We ran harmonic transition-state theory on RPBE//rev-vdW-DF2 on the reaction CCHCH(O)CHCHC* + O* → CCHCHC(O)CHC* + OH* on Ru(10-15) (remark: a much lower path may exist) and found that its log10 of the forward rate constant in s⁻¹ (200 °C, per site at unit coverages) is -7.3, its log10 of the forward rate constant in s⁻¹ (300 °C, per site at unit coverages) is -3.7, its log10 of the forward rate constant in s⁻¹ (400 °C, per site at unit coverages) is -1.1 and its log10 of the backward rate constant in s⁻¹ (300 °C, per site at unit coverages) is -7.5.

When CHCHC adsorbed on the Si-terminated TaSi2(10-12) surface is calculated with RPBE//rev-vdW-DF2 (remark: the same calculation in rev-vdW-DF2 missed its lab check; the surface itself rearranges), the formation energy (against CH4(g) and H2(g)) is 3.65 eV.

When the vapor-phase oxidative addition (OA) step Ir(CH2CHCH2)(CO)3 + HCl → IrH(CH2CHCH2)Cl(CO)3 is calculated with ωB97X-D3(BJ) (remark: the path may end in a higher isomer of the product), the Cl-H distance (broken bond, in the product) is 4.02 Å, the Cl-H Mayer bond order (broken bond, in the product) is 0.10, the Ir-Cl distance (new bond in the product) is 2.43 Å, the Ir-Cl Mayer bond order (new bond in the product) is 0.63, the Ir-H distance (new bond in the product) is 1.59 Å and the Ir-H Mayer bond order (new bond in the product) is 0.79.

We ran scalar-relativistic ωB97M-V on an isolated neutral Na–Hg atom pair (lowest electronic state found, relative to the separated-atom limit) (remark: not checked against measurements) and found that its interaction energy (1.2 Å apart) is 49.95 eV, its interaction energy (1.3 Å apart) is 33.32 eV, its interaction energy (1.4 Å apart) is 22.57 eV, its interaction energy (1.5 Å apart) is 15.50 eV, its interaction energy (1.6 Å apart) is 10.79 eV and its interaction energy (1.8 Å apart) is 5.373 eV.

When the gas-phase dissociative electron attachment e⁻ + NH2I → NH2 + I⁻ is calculated with r2SCAN-D4//ωB97X-D3(BJ) (remark: not checked against measurements), the thermochemical threshold energy at 0 K is -1.30 eV.

We ran CCSD(T)//ωB97X-D3(BJ) on the gas-phase dissociative ionization e⁻ + C3H6 → CH3CHCH⁺ (rearranged) + H + 2 e⁻ (parent molecule: propene) and found that its thermochemical threshold energy at 0 K is 12.13 eV.

We ran optB88-vdW//rev-vdW-DF2 on SiCl2N(CH3)2* → SiClN(CH3)2* + Cl* on Ni/Si-terminated NiSi(111) (remark: not checked against measurements; the surface itself rearranges) and found that its reaction energy (each species adsorbed separately) is -0.40 eV.

When the bond scission of adsorbed CH3C(CH)(CH3)NH2 that gives CH3C(C)(CH3)NH2* and H* on nickel (111) is calculated with harmonic transition-state theory on r2SCAN+rVV10//rev-vdW-DF2 (remark: the same calculation in rev-vdW-DF2 missed its lab check on barriers), the log10 of the forward rate constant in s⁻¹ (200 °C) is 9.1, the log10 of the forward rate constant in s⁻¹ (300 °C) is 9.8, the log10 of the forward rate constant in s⁻¹ (400 °C) is 10.3 and the log10 of the backward rate constant in s⁻¹ (300 °C, per site at unit coverages) is 7.8.